LiMn3O6 (space group C2/m) | r²SCAN | magnetic moment per atom 0.00 μB per atom
Y3Se2S2 (space group C2/m) | phonons alone in PBEsol, at 300 K | electron mean free path λ (300 K) 8.9 nm
MoGeSi (space group P4/nmm), (001) surface plane | r²SCAN | specific surface energy 1.52 J/m2
Co3Zn5 (space group P4/mmm) | r²SCAN+DMFT at 600 K with a fixed double counting | sensitivity of the electrical resistivity to a factor-of-ten decrease in the assumed scattering rate 67 %
mu-Nb6Fe7 (space group R-3m) | r²SCAN | width of the photon-energy range with indefinite permittivity 0.00 eV | CIELAB chroma 5 | L* value 83 | CIE a* -1 | yellowness (b*) 5 | lowest plasma energy Ep over electric-field directions 1.50 eV
Sc2Ru12P7 (space group P-6) | anisotropic Eliashberg theory in r²SCAN | r2SCAN superconducting critical temperature from the anisotropic Eliashberg equations 0.9 K
HfNi2Si3 (space group I4/mmm) | r²SCAN | B0 139 GPa
BaAgIn4 (space group Cmcm) | r²SCAN | average volume per atom 27.2 Å3/atom